The (001) surface of monoclinic Co₅Ni intermetallic (space group P2/m) (12.0 Å thick) was studied in DFT-LDA, where its N(E) within ~0.2 eV of E_F equals 1.169 states/eV per atom, its electron spin polarization in an energy window around E_F equals -71.58 % and its maximum site-projected spin moment equals 1.698 μ_B.

The (11-20) surface of EuGe2-type CaSi2 (space group P-3m1) (9.7 Å film) was studied in GGA-PBE, where its N(E) within ~0.2 eV of E_F equals 0.263 states/eV per atom.

Within vdW-DF, Pd7Ga3 (space group C2/m) is found to have a N(E) within ~0.2 eV of E_F of 0.284 states/eV per atom.

Within r²SCAN, the (001) surface of tetragonal Hf₂Ag intermetallic (space group I4/mmm) (17.7 Å thick) is found to have a N(E) within ~0.2 eV of E_F of 0.993 states/eV per atom.

orthorhombic hafnium titanium niobium nitride (Hf₂Ti₂NbN₅) (space group Imm2) was studied in GGA-PBEsol, where its N(E) within ~0.2 eV of E_F equals 0.422 states/eV per atom.

Within GGA-PBEsol, PdAg2 (space group C2/m) is found to have a N(E) within ~0.2 eV of E_F of 0.312 states/eV per atom.

Within GGA-PBEsol, the (001) surface of TiGeSi (space group C2/c) (4.3 Å film) is found to have a N(E) within ~0.2 eV of E_F of 0.762 states/eV per atom.

a tetragonal WGeSi(110) slab (space group I4mm) (4.6 Å thick) was studied in GGA-PBE, where its N(E) within ~0.2 eV of E_F equals 0.883 states/eV per atom.

Within GGA-PBEsol, the (112̄0) surface of hexagonal PdNi intermetallic (space group P6̄m2) (6.6 Å thick) is found to have a N(E) within ~0.2 eV of E_F of 1.622 states/eV per atom, an electron spin polarization in an energy window around E_F of -72.73 % and a maximum site-projected spin moment of 0.848 μ_B.

Within PBE+rVV10L, a thin (101̄1)-oriented layer of In (thickness t ≈ 12 Å) (remark: doubtful: the k-mesh, or the interpolation on it, may be too coarse) is found to have a N(E) within ~0.2 eV of E_F of 0.500 states/eV per atom.

The (110) surface of orthorhombic iron cobalt nickel boride (Fe₂CoNiB₂) (space group Fmm2) (3.6 Å thick) was studied in GGA-PBE, where its N(E) within ~0.2 eV of E_F equals 0.858 states/eV per atom, its electron spin polarization in an energy window around E_F equals -48.38 % and its maximum site-projected spin moment equals 2.613 μ_B.

Within optB88-vdW, the (101) surface of tetragonal WPt intermetallic (space group P4/mmm) (11.4 Å thick) is found to have a N(E) within ~0.2 eV of E_F of 0.978 states/eV per atom.

The (10-10) surface of h-ZrRuP (space group P-62m) (11.1 Å film) was studied in GGA-PBEsol, where its N(E) within ~0.2 eV of E_F equals 0.691 states/eV per atom.

Within r²SCAN, hcp Re (space group P63/mmc) is found to have a N(E) within ~0.2 eV of E_F of 0.735 states/eV per atom.

The (101) surface of tetragonal YBa2Cu3O6 (space group P4/mmm) (11.1 Å film) was studied in GGA-PBE, where its N(E) within ~0.2 eV of E_F equals 0.426 states/eV per atom.

A thin (100)-oriented layer of indium antimonide (InSb) (thickness t ≈ 14 Å) was studied in GGA-PBEsol, where its N(E) within ~0.2 eV of E_F equals 0.479 states/eV per atom.